r²SCAN+U shifted to the HSE06 gap gives MgCo5(P2O7)4 (P-1) a calculated optical absorption onset relative to E_g of 0.00 eV, a direct optical absorption onset E_onset at 10 μm⁻¹ of 2.76 eV, an absorption coefficient at 589 nm from direct transitions of 0.48 per μm and a η_max of an ideal 0.5 μm thick solar cell (direct transitions only) of 18.4 %.

r2SCAN meta-GGA predicts that Zr2ZnIn5 (Pbam) has a Zr-4d N(E_F) per eV per Zr atom of 0.53, a Zn-3d N(E_F) per eV per Zn atom of 0.007, an In-5s N(E_F) per eV per In atom of 0.096 and an In-5p N(E_F) per eV per In atom of 0.17.